HISS predicts that the Si_Ga–V_Ga complex in monoclinic ZnGaInO4 (space group P2/m) (cation-ordered cell, M = 1 μB at charge +1, M = 0 μB at charge 0) (remark: one charge is never the lowest (negative U); such barriers missed their lab check, and real ones can be far lower) has a classical barrier for electron capture at charge state +1 (configuration-coordinate diagram) of 0.01 eV, a Marcus barrier height for electron trapping at the defect with charge +1 of 0.01 eV and a Marcus barrier height for hole trapping at the defect with charge 0 of 0.04 eV.
HISS predicts that the Zn_Y defect in cubic Y2O3 (space group Ia-3) (6-fold O-coordinated Y site, mean distance 2.28 Å, total magnetic moment 1 μB for q = -2 and 0 μB for q = -3) (remark: it has rearranged away from the named sites; one charge is never the lowest (negative U); such barriers missed their lab check, and real ones can be far lower) has a classical barrier for electron capture at charge state -2 (configuration-coordinate diagram) of 0.19 eV and a Marcus barrier height for electron trapping at the defect with charge -2 of 0.16 eV.
HISS predicts that the S_Si–Zn_Si complex in diamond cubic Si (total magnetic moment 1 μB for q = +1 and 0 μB for q = 0) (remark: from an extrapolated curve; such barriers missed their lab check, and real ones can be far lower) has a classical barrier for electron capture at charge state +1 (configuration-coordinate diagram) of 1.31 eV.
DD-r²SCAN predicts that the Pb_Ga defect in β-Ga2O3 (6-fold O-coordinated Ga site, mean distance 2.00 Å, total magnetic moment 1 μB for q = 0 and 0 μB for q = -1) (remark: one charge is never the lowest (negative U); the host also self-traps holes; such barriers missed their lab check, and real ones can be far lower) has a height of the crossing point above the initial-state minimum in the configuration coordinate diagram, hole capture at q = -1 of 2.36 eV and a Marcus barrier height for hole trapping at the defect with charge -1 of 1.81 eV.
r²SCAN gives the Ti_Si–V_N complex in beta-Si3N4 (3-fold Si-coordinated N site, mean distance 1.73 Å, total magnetic moment 0 μB for q = +1 and 1 μB for q = 0) (remark: such barriers missed their lab check, and real ones can be far lower) a height of the crossing point above the initial-state minimum in the configuration coordinate diagram, hole capture at q = 0 of 0.12 eV and a Marcus barrier height for hole trapping at the defect with charge 0 of 0.11 eV.
HISS predicts that the Mg_Ga–Zn_Ga complex in wurtzite GaN (total magnetic moment 1 μB for q = -1 and 0 μB for q = -2) (remark: the pair isn't bound at some charges; such barriers missed their lab check, and real ones can be far lower) has a classical barrier for electron capture at charge state -1 (configuration-coordinate diagram) of 0.99 eV, a Marcus barrier height for electron trapping at the defect with charge -1 of 1.45 eV and a Marcus barrier height for hole trapping at the defect with charge -2 of 0.16 eV.
HISS predicts that the Se_O defect in bixbyite In2O3 (total magnetic moment 0 μB for q = +6 and 1 μB for q = +5) (remark: it has rearranged away from the named sites; one charge is never the lowest (negative U); an unsure charge correction; one vibration describes it poorly; the host also self-traps holes; such barriers missed their lab check, and real ones can be far lower) has a height of the crossing point above the initial-state minimum in the configuration coordinate diagram, hole capture at q = +5 of 0.58 eV.
DD-r²SCAN gives N on C's site next to interstitial N in 4H-SiC (space group P63mc) (on the quasi-cubic site of C, net spin 0 μB at charge +2 and 1 μB at charge +1) (remark: the pair isn't bound at some charges; such barriers missed their lab check, and real ones can be far lower) a height of the crossing point above the initial-state minimum in the configuration coordinate diagram, hole capture at q = +1 of 0.00 eV and a Marcus barrier height for hole trapping at the defect with charge +1 of 0.00 eV.
HISS predicts that the Ge_Mg defect in rock-salt MgO (total magnetic moment 0 μB for q = +2 and 1 μB for q = +1) (remark: one charge is never the lowest (negative U); such barriers missed their lab check, and real ones can be far lower) has a height of the crossing point above the initial-state minimum in the configuration coordinate diagram, hole capture at q = +1 of 1.36 eV.
DD-r²SCAN predicts that As on Zr's site in monoclinic ZrO2 (space group P21/c) (net spin 1 μB at charge 0 and 0 μB at charge -1) (remark: one charge is never the lowest (negative U); the host also self-traps holes; such barriers missed their lab check, and real ones can be far lower) has a height of the crossing point above the initial-state minimum in the configuration coordinate diagram, hole capture at q = -1 of 0.60 eV and a Marcus barrier height for hole trapping at the defect with charge -1 of 0.20 eV.
r²SCAN gives the O_i defect in ordered Hf0.5Zr0.5O2 (space group Pc) (total magnetic moment 1 μB for q = +1 and 0 μB for q = 0) (remark: one charge is never the lowest (negative U); from an extrapolated curve; such barriers missed their lab check, and real ones can be far lower) a classical barrier for electron capture at charge state +1 (configuration-coordinate diagram) of 2.44 eV.
DD-r²SCAN gives interstitial H next to interstitial O in monoclinic HfO2 (space group P21/c) (net spin 1 μB at charge +2 and 0 μB at charge +1, in a metastable form at charge +1) (remark: the pair isn't bound at some charges; one vibration describes it poorly; one charge is only metastable; the host also self-traps holes; from an extrapolated curve; such barriers missed their lab check, and real ones can be far lower) a height of the crossing point above the initial-state minimum in the configuration coordinate diagram, hole capture at q = +1 of 0.01 eV and a Marcus barrier height for hole trapping at the defect with charge +1 of 0.02 eV.